First-principles data

Within r²SCAN, O substituting for N in Y2ScAlN4 [I-4] (25% O) is found to have a net spin moment of the cell of 0.991 μB and a largest spin moment on one atom of 0.107 μB. Within r²SCAN, Sb_Se in orthorhombic BaYAgS₂Se [Cmcm] (1 out of 6) is found to have a net spin moment of the cell of 1 μB and a largest spin moment on one atom of 0.243 μB. Sb_S (next to 6 Sr) in tetragonal Sr₄PbS₅ [I4/mmm] (1 out of 25) was studied in HLE17, where its net spin moment of the cell equals 1 μB and its largest spin moment on one atom equals 0.329 μB. Within r²SCAN, V_Sc (q = 0) (site 2 of 2) in orthorhombic MgSc₂SnN₄ [Pmm2] (32-atom supercell) is found to have a net spin moment of the cell of 2.904 μB and a largest spin moment on one atom of 0.656 μB. A neutral Y vacancy in Rb2KYF6 [P21/c] (40-atom cell) was studied in r²SCAN, where its net spin moment of the cell equals 3 μB and its largest spin moment on one atom equals 0.439 μB. Within N12, Al_Zn (site 1 of 2) in monoclinic MgZnSe₂ [Cm] (biaxially strained by +0.8% in the (10-10) plane ({211} in cubic notation), substituted fraction 1/8) (remark: doubtful) is found to have a net spin moment of the cell of 0.000 μB and a largest spin moment on one atom of 0.000 μB. Pd_Al in yttrium monoaluminate perovskite (12.5% Pd doping) was studied in r²SCAN+D3(BJ)-ATM, where its net spin moment of the cell equals 1 μB and its largest spin moment on one atom equals 0.606 μB. Within GGA-PBEsol, Ni substituting for Al in rhombohedral LaAlO3 [R-3c] (7.14% Ni) is found to have a net spin moment of the cell of 1 μB and a largest spin moment on one atom of 0.755 μB.